DFT results

1. Rb2KInSb2 (space group Ibam): r2SCAN+rVV10 nearest neighbours (In–Sb) 2.92 Å, nearest neighbours (K–Sb) 3.45 Å, nearest neighbours (Rb–Sb) 3.65 Å